Simulation summary

Formula  Symmetry  System  Functional  Calculated E_g [eV]
Y₂Ag₂Se₃S  #8  at p = 6 GPa  HISS  2.71
CsLi₂F₃  #71  -  HSE06  9.25